DFT results

Calculations on a (111)-oriented surface of cubic LiRuGa2 intermetallic [Fm-3m, #225] with r2SCAN+rVV10 yield an electron work function of 3.70 eV. Calculations on Si: the Si(001) surface with 1 B and 2 Ga added, structure abf0f1 with r²SCAN yield a net change in energy since the start of -3.54 eV. Calculations on LaGdAc2O6 [Pm] with r²SCAN yield a calculated direct gap Eg^dir of 4.26 eV. Calculations on ZnB4O7 [Cmcm] with r2SCAN+rVV10 yield a crystal density of 4.07 g/cc, a signed distance to the hull of all other phases (positive above) of -4 meV per atom and a cohesion energy of 6.38 eV per atom. Calculations on rhombohedral cesium hafnium zirconium nitride CsHf3ZrN5 [R3m, #160] with r2SCAN+rVV10 yield an average volume per atom of 13.7 Å^3/atom. With HSE06 defect energies with PBEsol spin-orbit shift, we obtain for a crystal of GaSe grown at anion share 0.9 and a temperature of 750 °C, with cadmium doping of 10^16.2 per cm³ an acceptor energy level of 0.256 eV. With r2SCAN+rVV10, we obtain for tetragonal lanthanum scandium antimonide LaScSb [P4/nmm, #129] a maximum atomic magnetic moment μ_max of 0.27 μB, a saturation magnetic polarisation Js of 0.01 T and an absolute DOS spin polarization at EF of 37 %. With r²SCAN, we obtain for orthorhombic Sc2Zr3IrPt2 intermetallic [Cmcm, #63] an average volume per atom of 19.6 Å^3/atom. Calculations on hexagonal Ni4SiP(10-11) [P-6, #174] with RPBE yield an E_ads(H) from RPBE of -0.62 eV. With r²SCAN, we obtain for tetragonal platinum silicide Pt3Si [I4/mcm, #140] a crystal density of 17.29 g/cc, a cohesion energy of 5.92 eV per atom and a DOS at EF of 0.19 per eV per atom. Measurements on Pt3Si (phase not stated) find a density of 17.549 g/cm³ (X-ray). Calculations on Li–O in 20 nm of Al1Ga19In16N36 with VASP (HSE06 on PBE+U geometries) yield a defect level position above Ev of 0.7459 eV, a capture barrier for electrons of 0.105 eV, a log₁₀ of the Shockley-Read-Hall (SRH) carrier lifetime of -8.20 s and a log10 of the IQE at an injection current density of 10 A/cm² of -1.28 %. With PBE, we obtain for orthorhombic cesium platinum germanide Cs2Pt2Ge [Immm, #71] a magnetic moment of 0.00 μB per atom. With r2SCAN+rVV10, we obtain for orthorhombic mercury cadmium fluoride HgCd2F6 [Immm, #71] (remark: or more) a maximum eigenvalue of the hole effective-mass tensor of 50 m0. With RPBE, we obtain for orthorhombic scandium osmium silicide ScOsSi(101) [Pnma, #62] an adsorption energy of intact N2 (RPBE) of -0.99 eV. Calculations on Li2CdCl4 [Cmmm] with an optimally tuned hybrid (PBE-based) yield a tuned short-range Fock exchange fraction α of 41.8 % and a mean-square spread of the Wannier orbital chosen for optimal tuning of 1.71 Å². Calculations on B19 MoIr [Pmma, #51] with PBE yield a calculated electronic band gap of 0.00 eV. In the lab, it shows a band gap of 0 eV (a metal, no gap). With r²SCAN, we obtain for B1 yttrium mononitride a crystal density of 5.82 g/cc, a signed distance to the hull of all other phases (positive above) of -334 meV per atom and a cohesion energy of 6.41 eV per atom. When it is measured, the density is 5.9 g/cm³ (cubic, theoretical (fully dense) density) and the cohesive energy is 1197 kJ/mol (heats of formation). Calculations on hexagonal LaYCu4 intermetallic [P6/mmm, #191] with r²SCAN yield a magnetic moment of 0.00 μB per atom. Calculations on CaAgSi [Pnma] with r²SCAN yield a magnetic moment of 0.00 μB per atom. Calculations on trigonal lithium hexafluorostannate [P-31m, #162] with r2SCAN+rVV10, averaged at 300 K yield a direction-averaged hole mass of 11.06 m0. Calculations on tetragonal rubidium magnesium chloride Rb2MgCl4 [I4/mmm, #139] with DD-r2SCANH with spin-orbit coupling yield a DD-r²SCANH direct–fundamental gap difference Eg,dir − Eg of 0.18 eV. Calculations on O3-sodium cobalt oxide [R-3m, #166] with HSE06 yield a calculated electronic band gap of 4.11 eV. Calculations on rhombohedral thallium lanthanum oxide TlLaO2 [R-3m, #166] with r²SCAN yield a ΔEf of -2.45 eV per atom. With r2SCAN+rVV10, we obtain for CaSn2F6 [P-1] a crystal density of 4.52 g/cc, a signed distance to the hull of all other phases (positive above) of -8 meV per atom and a cohesion energy of 4.67 eV per atom. Calculations on KVO3 [Pbcm] with DD-r2SCANH yield a DD-r²SCANH direct–fundamental gap difference Eg,dir − Eg of 0.00 eV. With our DFT code (LDA), we obtain for HfN on nitride planes Al·Al·Al·Al·Al·Al·Al·Al·Al·Al·Al·Ga·Ga·Ga on GaN at −1% strain, In in channel plane 2 (remark: planes in order from the GaN) an areal carrier density of 39.5 10¹²/cm², a minimum buckling height of the nitride planes of 0.55 Å and a 2DEG depth of 3.37 Å. With RPBE, we obtain for the Pt(111) surface at a temperature of 350 °C and a pressure of 100 Pa a lowest ΔE for place exchange with the second layer of 0.00 eV and a ΔE‡(OH + H) of 0.24 eV. Calculations on C15 ScIr2 [Fd-3m, #227] with PBE yield a magnetic moment of 0.00 μB per atom. With PBE-D3(BJ), we obtain for SiO2 (ATO, 340 K, 2 bar) a lattice energy relative to the quartz form of 8.5 kJ/mol per T. Calculations on tetragonal gallium aluminum antimonide GaAlSb2 [P-4m2, #115] with HSE06 yield a calculated direct gap Eg^dir of 1.27 eV. Calculations on Si, doped with 10^20.3 cm⁻³ Ga, grown at 1200 °C with HSE (25% exact exchange in Si, 33% in Ge) defect energies in mass action yield a log10 hole carrier concentration (cm-3) of 20.30 and a supersaturation Δμ of 0.146 eV. With r²SCAN, we obtain for rhombohedral Sr2AgO2Cl [R-3m, #166] an ε∞ (r2SCAN) of 3.50.